Calculated properties

gaseous IrCp(C2H4)2
functional: PBE0-D3(BJ)
dipole moment: 1.59 D
HOMO energy: -5.93 eV
theoretical HOMO-LUMO gap: 5.77 eV
zero-point energy: 509.7 kJ/mol
standard entropy at 298 K: 421 J/(mol K)
harmonic wavenumber of the strongest infrared band: 3116 cm-1

the reaction Mo(NH2)I3* → Mo(HI)(NH)I2* on Mo/N-terminated β-Mo2N(001)
functional: rev-vdW-DF2
remark: this method puts whole depositions too far uphill; the program warned about an electronic state; close to its periodic image, so may depend on the cell's size; a bond is so stretched that an adsorbate may be little more than its pieces
reaction energy (each species adsorbed separately): 2.11 eV

gas-phase reaction Zn(OEt)2 + H2O → Zn(OH)(OEt) + EtOH
functional: PBE0-D3(BJ)
remark: not checked against measurements; the saddle lies below the separated products; the reactants first form a complex; the barrier from the reactants' complex may be much higher
activation enthalpy at 298 K (one step, from separated reactants): -27.7 kJ/mol
activation entropy at 298 K and 1 bar (one step, from separated reactants): -155 J/(mol K)

CH2C* dissociation into CH2* and C* on the Al-terminated RuAl(100) surface
functional: rev-vdW-DF2
C-C distance in the transition state (breaking bond): 2.25 Å
magnitude of the transition state's imaginary frequency (rigid slab): 330 cm-1
net Bader charge on the adsorbate in the transition state: -2.93 e
zero-point correction to the forward barrier: -0.09 eV

added Al atom in a-Ta50C25N25, relaxed from the largest voids, mean over sites
functional: r2SCAN
remark: this method missed its lab check; a learned potential made the glass; the glass settled further at some sites; single hops understate the barrier to diffusion
barrier of the easiest single hop: 1.96 eV
solution energy at the easiest hop's saddle (against bulk Al): 2.16 eV

Co(0001) + 4.8 F nm⁻² (terrace), etch step *CoF + *F → CoF2(g) (the Co is an adatom, and takes F from the terrace), 0.84 nm² cell
functional: rev-vdW-DF2//r2SCAN+rVV10
remark: not checked against measurements; the open-shell product is less sure
desorption energy of the gaseous product: 2.65 eV

amorphous In-Ga-Zn oxide (In:Ga:Zn = 1:2:1), O atom (bonded to 2 In and 2 Ga; 2.45 Å from the defect) at an O vacancy holding one H (charge +1; as H on metal; the missing O was bonded to 1 In and 2 Ga; nearest metals Ga at 1.8 Å, In at 1.9 Å, Ga at 2.2 Å, Ga at 3.6 Å and Ga at 3.7 Å)
functional: r2SCAN
remark: such values missed their lab check; a learned potential made the glass; includes a lasting rearrangement of the glass; the sign means little, as η is near 1
quadrupole coupling C_Q of ¹⁷O: -4.16 MHz
field-gradient asymmetry η: 0.92

gaseous ScCl3(NHMe2)
functional: PBE0-D3(BJ)
dipole moment: 5.88 D
HOMO energy: -8.57 eV
theoretical HOMO-LUMO gap: 7.13 eV
zero-point energy: 261.2 kJ/mol
standard entropy at 298 K: 443 J/(mol K)
harmonic wavenumber of the strongest infrared band: 447 cm-1

α-Al2O3 (surface orientation (0001), no adsorbates), ordered monolayer of the phosphonic acid C4H11O3P (R-PO(OH)2 → RPO3H* + H*, R = butyl, H* on a surface anion), 2.56 molecules per nm², 1 per cell
functional: BEEF-vdW on rev-vdW-DF2 geometries
remark: this kind of calculation missed its lab check; such changes were mostly too negative; protons moved, so the layer isn't quite the equation's product; includes a rearrangement of the surface
change in work function on coating (the step in the vacuum level, with no band bending): -0.36 eV

gaseous AsH2(NEtMe), name: (ethylmethylamino)arsine
functional: ωB97M-V//ωB97X-D3(BJ)
remark: not checked against measurements
vertical ionization energy: 8.32 eV

SiCl3CH3_ad → CH3_ad + SiCl3_ad on ZrSi2(021) (Si-term., c < a < b)
functional: r2SCAN+rVV10//rev-vdW-DF2
remark: not checked against measurements
reaction energy (each species adsorbed separately): -1.24 eV

amorphous 1:3:2 indium-gallium-zinc oxide, O atom (bonded to 2 In and 2 Ga; 3.36 Å from the defect) at an O vacancy holding one H (charge -1; as H on metal; the missing O was bonded to 2 In, 1 Ga and 1 Zn; nearest metals In at 2.0 Å, In at 2.2 Å, Ga at 2.2 Å, Zn at 2.3 Å and Ga at 3.5 Å)
functional: r2SCAN
remark: such values missed their lab check; a learned potential made the glass; metals trap two of the electrons, and in HSE06 such forms are almost never as stable as charge +1
quadrupole coupling C_Q of ¹⁷O: 2.76 MHz
field-gradient asymmetry η: 0.15